Crystal  System  Theory  Remark  Result
a-Si3N4 (4.3 F nm⁻², 4.3 NH nm⁻²)  etch step (*N)2(*NH)SiF + COF2(g) → (*N)2SiF2 + *NH(COF) (COF2 breaking the Si-N back bond (to *NH)), at the Si that starts bonded to F at 1.59, N at 1.69, N at 1.80 and N at 1.84 Å, whose 1.69 Å bond breaks, 1.16 nm² cell  rev-vdW-DF2//r2SCAN+rVV10  r2SCAN+rVV10 missed its lab check on barriers; its edge-sharing tetrahedra may be unusually reactive; one patch of a glass that a learned potential made; one site of one small amorphous model; the path runs on past a lower adduct; the surface is metastable, as it has a lower form  barrier height ΔE‡ above the adsorbed pre-reaction complex 1.71 eV; relative TS energy (separated reactants = 0) 1.37 eV; reverse activation energy from an intermediate 0.94 eV; overall forward barrier (maximum energy rise between any two states in reaction order) 1.71 eV
Si(111) capped by a monolayer of H, one on each topmost Si  etch step (*Si)GeBr3 + H(g) → *Si• + GeHBr3(g) (H• breaking the last Ge-Si back bond, from the Ge side), 1.15 nm² cell  rev-vdW-DF2//r2SCAN+rVV10  r2SCAN+rVV10 missed its lab check on barriers; semilocal DFT tends to lower or remove radicals' barriers  forward barrier measured from an intermediate 0.23 eV; transition-state energy vs. reactants at infinite separation 0.08 eV
SiO2 (amorphous, free surface OH: 1.4 nm⁻²)  etch step (*O)3SiF + HF(g) → (*O)2SiF2 + *OH (HF breaking the Si-O back bond, with a neighbouring group of the surface as the proton's relay), at the Si that starts bonded to F at 1.58, O at 1.63, O at 1.63 and O at 1.65 Å, whose 1.63 Å bond breaks, 1.45 nm² cell  rev-vdW-DF2//r2SCAN+rVV10  r2SCAN+rVV10 missed its lab check on barriers; one patch of a glass that a learned potential made; one site of one small amorphous model; other bonds change too; the surface is metastable, as it has a lower form  barrier height ΔE‡ above the adsorbed pre-reaction complex 1.70 eV; relative TS energy (separated reactants = 0) 1.12 eV; reverse activation barrier 2.23 eV
hydrogen-passivated (2×1) reconstruction of the germanium (001) surface, outside the reaction site  reaction Si(SiH3)4(g) → Si(SiH3)3* + SiH3* (dissociative adsorption) at the two atoms of one dimer (bare Ge and bare Ge), 2.56 nm² cell  HSE06-D3(BJ)//r2SCAN+rVV10  r2SCAN+rVV10 missed its lab check on barriers; a lower path may exist  ΔE‡ (from the adsorbed state) 0.80 eV; saddle-point energy relative to the separated reactants -0.06 eV; barrier for the reverse reaction 2.60 eV; max(Ej − Ei) over all states i and later states j of the reaction path 0.80 eV
a-Al2O3 surface, F surface density 7.2 nm⁻²  ligand transfer F* + AlCl3 → Cl* + AlFCl2, which hands Cl to a top Al atom (originally bonded to 2 O and 2 F), 1.11 nm² cell  RPBE//r2SCAN+rVV10  r2SCAN+rVV10 missed its lab check on barriers; one patch of a glass that a learned potential made; the barrier may be largely the molecule's release from another site; the surface is metastable, as it has a lower form  barrier height measured from the adsorbed state 0.89 eV; transition-state energy vs. reactants at infinite separation -0.03 eV; Ea,rev (from the adsorbed products) 0.75 eV; max_(i<j) (Ej − Ei) along the reaction path, including desorption 0.99 eV
H-covered (0001) surface of InN  reaction B(C2H5)3(g) + H* → B(C2H5)2* + C2H6(g) (exchange with a surface group; the molecule's C atom bonds to the surface group's H atom, and the rest of the molecule stays on the surface) at a surface In atom, H on three top atoms in four, 1.30 nm² cell  r2SCAN+rVV10  not checked against measurements  ΔE‡ (from the adsorbed state) 0.88 eV; saddle-point energy relative to the separated reactants 0.16 eV; activation energy of the reverse reaction starting from the adsorbed products 0.62 eV; ΔE‡_overall, largest rise from any state to a subsequent one, desorption step included 0.88 eV
(100)-oriented TiN with a clean surface  etch step O3(g) → O (on 1 Ti) + O2 (on 2 Ti) (O3 breaking its O-O bond), 1.16 nm² cell  r2SCAN+rVV10  not checked against measurements  barrier height measured from the adsorbed state 0.06 eV; transition-state energy vs. reactants at infinite separation -4.91 eV; reverse activation barrier, Ea,rev 3.11 eV
hydroxylated m-HfO2(-111) surface with 2.3 nm⁻² terminal and 2.3 nm⁻² bridging OH  reaction OH* + tBuOH → OtBu* + H2O (surface group's replacement), 1.31 nm² cell  RPBE//r2SCAN+rVV10  not checked against measurements; a lower path may exist; the barrier may be largely the molecule's release from another site  intrinsic activation energy (adsorbed state to transition state) 0.45 eV; relative energy of the TS (separated reactants = 0) 0.27 eV; Ea,rev (from adsorbed products) 0.04 eV; effective activation barrier E_eff (maximum height of any state above any preceding state, desorption included) 0.50 eV
clean GaAs(110) surface  reaction SiH4(g) → SiH3* + H* (dissociative adsorption; SiH3 goes to the As atom and H to the Ga atom) at two top atoms that face each other across a trough (bare Ga and bare As), 1.35 nm² cell  ωB97M-V//r2SCAN+rVV10  r2SCAN+rVV10 missed its lab check on barriers  ΔE‡ (from the adsorbed state) 0.66 eV; saddle-point energy relative to the separated reactants 0.27 eV; barrier for the reverse reaction 0.55 eV; max(Ej − Ei) over all states i and later states j of the reaction path 0.66 eV
amorphous GaF3  ligand transfer F* + Si(CH3)4 → CH3* + SiF(CH3)3, which hands CH3 to a top Ga atom (originally bonded to 5 F), 1.39 nm² cell  ωB97M-V//r2SCAN+rVV10  r2SCAN+rVV10 missed its lab check on barriers; one site of one small amorphous model  barrier height measured from the adsorbed state 0.94 eV; transition-state energy vs. reactants at infinite separation 0.40 eV; Ea,rev (from the adsorbed products) 1.42 eV
Si0.5Ge0.5(100) (2×1) reconstruction with one Cl on each atom of the dimers  etch step (*Ge)(*Si)GeCl2 + Cl(g) → (*Si)GeCl3 + *Ge• (Cl• breaking the Ge-Ge back bond; once the site has reacted with 1 Cl2), at a site where one Ge atom starts bonded to Cl at 2.18, Cl at 2.27, Si at 2.44, Ge at 2.53 Å, 1.22 nm² cell  HSE06-D3(BJ)//r2SCAN+rVV10 with a CCSD(T) cluster correction  this method missed its lab check on barriers; includes the strain of a crowded layer; one random arrangement of the alloy; semilocal DFT tends to lower or remove radicals' barriers; the saddle may be that of another motion  barrier height measured from the adsorbed state 0.06 eV; reverse activation barrier, Ea,rev 1.82 eV
clean GaN(10-10), strained by +1.5% in its plane  reaction NH3(g) → NH2* + H* (dissociative adsorption; NH2 goes to the Ga atom and H to the N atom) at two bonded surface atoms (bare Ga and bare N), 1.35 nm² cell  rev-vdW-DF2//r2SCAN+rVV10  r2SCAN+rVV10 missed its lab check on barriers  ΔE‡ (from the adsorbed state) 0.79 eV; saddle-point energy relative to the separated reactants -0.67 eV; barrier for the reverse reaction 1.07 eV